Computed values

La4As3 [I-43d, no. 220] by linear response in PBEsol → electron-phonon coupling λ 0.77
CdTe3 [Im-3m, no. 229] by r²SCAN+rVV10 → density 6.92 g/cm³, energy above competing phases 71 meV/atom, cohesive energy 2.40 eV/atom, states at Fermi level 0.34 per eV per atom
Cd3MgSi4P8 [Cc, no. 9], gap: HSE06, wavelength: 589, thickness: 500 by r²SCAN with independent particles and HSE06's gap, at long wavelengths → long-wave refractive index by independent particles 2.94, long-wave birefringence by independent particles 0.037
AlGaOs3Ge3 [P-4, no. 81] by r2SCAN → volume 15 Å³ per atom
cesium dibromochloride [P6_3/mmc, no. 194] by HSE06+D3 → computed band gap 2.5 eV
rock salt lead selenide [Fm-3m, no. 225] by r2SCAN → net magnetic moment 0.0 μB per atom
ZnC2 [P42/mnm] by G₀W₀@r²SCAN (with r²SCAN's spin-orbit coupling added) → computed least direct gap by G0W0 with spin-orbit coupling 4.81 eV, computed excess of the least direct gap over the band gap by G0W0 with spin-orbit coupling 0.23 eV
tin sesquisulfide [R-3m, no. 166] by r²SCAN, for the best-conducting or the mean polarisation → energy of the lowest plasmon for the best-conducting or the mean polarisation 1.55 eV
MgGeSe3 [Pm, no. 6], bands: hse06, direction: fastest, kelvin: 300, field: 100, length: 50 by ensemble Monte Carlo (on r²SCAN's valleys corrected by HSE06) (remark: with couplings borrowed from higher states) → electron mobility along the field by Monte Carlo 290 cm²/(V s)
MgZn4Be3Te8 [P-4] by G0W0 with spin-orbit coupling → computed band gap 3.0 eV
SnAuLi2 [F-43m, no. 216] by PBEsol → bulk modulus 66 GPa
Ga3FeN4 [Pmm2, no. 25] by HSE06 → computed band gap 3.3 eV
BeTeO4 [I-4] by HSE06 → formation energy -1.4 eV per atom
Ta2HfMg3Nd2La2Ba2O18 [P2_1/c, no. 14] by r2SCAN → volume 13 Å³ per atom
NbKTe2(0001) slab [P6_3/mmc, no. 194] by r2SCAN (remark: may be polar) → surface energy 0.7 J/m²
HgAsP [P41212], (101) surface by r2SCAN → surface energy 0.5 J/m²
cadmium tellurite [Pbca, no. 61], temperature: 300 by r²SCAN+rVV10 → lattice thermal conductivity in its best direction at 300 K by the Boltzmann equation in r2SCAN 1.39 W/(m K), mean lattice thermal conductivity with one isotope of each element at 300 K by the Boltzmann equation in r2SCAN 1.16 W/(m K), share of the heat-carrying phonons' scattering that is by four-phonon collisions at 300 K by the Boltzmann equation in r2SCAN 19.3 %, free path beyond which half of the heat is carried at 300 K by the Boltzmann equation in r2SCAN 9.1 nm, lattice thermal conductivity along a at 300 K by the Boltzmann equation in r2SCAN 0.71 W/(m K), lattice thermal conductivity along b at 300 K by the Boltzmann equation in r2SCAN 1.33 W/(m K)
AlRbTe2 [I4/mcm, no. 140] by r²SCAN+rVV10 → net magnetic moment 0.0 μB per atom
Sc3Se3S [I4_132, no. 214] by r2SCAN → spin polarisation of the current, negative for the minority spin 0.00 %, lowest plasma frequency of any direction 2.70 eV, highest plasma frequency of any direction 2.70 eV, resistivity times mean free path 27.0 10⁻¹⁶ Ω m², resistivity times mean free path, along the best axis 27.0 10⁻¹⁶ Ω m², resistivity times mean free path, along the worst axis 27.0 10⁻¹⁶ Ω m²
Zn2CdK3P3 [Cmcm, no. 63], temperature: 300 by Boltzmann equation in PET-MAD, on a structure that the potential relaxed and DFT didn't → share of the lattice thermal conductivity that is tunnelling between modes at 300 K by the Boltzmann equation in a learned potential 5.56 %, share of the heat-carrying phonons' scattering that is by four-phonon collisions at 300 K by the Boltzmann equation in a learned potential 12.7 %, free path beyond which half of the heat is carried at 300 K by the Boltzmann equation in a learned potential 29.3 nm, lattice thermal conductivity along a at 300 K by the Boltzmann equation in a learned potential 3.90 W/(m K), lattice thermal conductivity along b at 300 K by the Boltzmann equation in a learned potential 4.18 W/(m K), lattice thermal conductivity along c at 300 K by the Boltzmann equation in a learned potential 1.53 W/(m K)
TiGeO4 [Cmmm, no. 65] by r²SCAN+U → bulk modulus 241 GPa
zinc blende indium nitride by r2SCAN → density 6.85 g/cm³, energy above competing phases 13 meV/atom, cohesive energy 3.67 eV/atom, states at Fermi level 0.00 per eV per atom [observed: density = 6.97 g/cm³ (cubic, X-ray); InN (P63mc): cohesive energy = 3.86 eV per atom (heats of formation)]
Al3BS2 [P6_3/mmc, no. 194] by HSE06 → volume 20 Å³ per atom
Si2Te3 [Cm], temperature: 600, bands: hse06, carriers: electrons, doping: 19 by AMSET without the carriers' screening of phonons (r²SCAN's bands fitted to HSE06's, with spin-orbit coupling) → mobility of electrons at 600 K by AMSET 4 cm²/(V s), mobility of electrons at 600 K by AMSET along the second-best axis 4 cm²/(V s), share of polar phonons in the pure crystal's scattering of electrons at 600 K 81 %, rate at which polar phonons scatter electrons in the pure crystal at 600 K 136.6 per ps, mobility with 10¹⁹ electrons per cm³ at 600 K by AMSET 3 cm²/(V s), conductivity with 10¹⁹ electrons per cm³ at 600 K by AMSET 5 S/cm